First-principles data

the reaction Ru(acac)2(CO)2(g) + 3/2 CH3OH(g) → Ru(s) + Hacac(g) + 3 CH3CHO(g) + 5/2 CO(g), Hacac: acetylacetone (enol), acac: acetylacetonate / CCSD(T) with measured sublimation enthalpies / enthalpy change of the reaction at 298 K: 2.43 eV
*SiH₂OH → *SiHOH + *H over Mo(321) / rev-vdW-DF2 / transition-state Si–H bond length for the bond being broken: 2.00 angstrom / ν_imag of the transition state (magnitude, slab frozen): 485 cm^-1 / transition-state net Bader charge of the adsorbate: -0.65 e / zero-point vibrational energy correction to the forward reaction barrier: -0.07 eV
amorphous InGaZnO4, O atom (bonded to 1 In, 1 Ga and 2 Zn; 3.09 Å from the defect) at an O vacancy holding two H (charge +2; as one H on metal and a hydroxyl; the missing O was bonded to 3 In; nearest metals In at 2.0 Å, In at 2.1 Å, In at 2.3 Å, Zn at 3.1 Å and In at 3.2 Å) / DFT-r2SCAN (remark: not checked against measurements; a learned potential made the glass; without the cell's charged background, about 0.2 eV higher per unit of positive charge; with the core hole its sign may differ) / initial-state O 1s core-level shift (CLS) from the mean O binding energy in the defect-free film: 0.79 eV / initial-state ΔBE(O 1s) vs. the same atom without the defect: -0.11 eV
[Ce(OH)₃(H₂O)₃] in water, distorted octahedral, doublet / ωB97M-V/SMD//B3LYP-D4 with no outer waters / minimum Ce–OH Wiberg bond order: 0.73 / greatest Wiberg bond index from Ce to a hydroxido ligand: 0.82 / Wiberg bond index for Ce–O(aqua): 0.23
gas-phase ligand-exchange reaction RuF₅ + Si₂H₆ → RuHF₄ + SiH₃SiH₂F / r2SCAN-D4//ωB97X-D3(BJ) (remark: not checked against measurements) / enthalpy of reaction at 298 K: -176.9 kJ mol⁻¹
gaseous SnHI, name: hydridoiodotin / ωB97M-V//ωB97X-D3(BJ) / E(cation, optimized) − E(cation, neutral geometry): -0.15 eV / anion energy change on optimisation from the neutral molecule's geometry: -0.17 eV
interstitial hydrogen near the interface of a pseudomorphic Si₀.₅Ge₀.₅ layer on Si(001), 4.2 Å into the Si0.5Ge0.5 from interface 1, bonded to 2 Si at charge +1, bonded to 1 Si at charge -1, Fermi level at the VBM of Si0.5Ge0.5, against H2 molecules / DFT-r2SCAN (remark: one site in one model; not checked against measurements) / formation energy of the defect with charge q = +1: 1.50 eV / formation energy of the defect with charge q = 0: 1.68 eV / formation energy of the defect with charge q = -1: 1.61 eV
Si(111) covered by 1 ML H (one per top Si atom), etch step (*Si)SiF3 + HF(g) + NH3(g) → *SiH + NH3(g) + SiF4(g) (HF breaking the last Si-Si back bond, with NH3 as the proton's relay; once the site has reacted with 2 HF), 1.15 nm² cell / r2SCAN+rVV10 (remark: this method missed its lab check on barriers) / ΔE‡ relative to the adsorbed state: 0.38 eV / transition-state energy vs. reactants at infinite separation: -0.57 eV / reverse barrier height referenced to the adsorbed products: 1.59 eV / effective barrier including desorption, defined as the largest rise from any state to a later state: 0.43 eV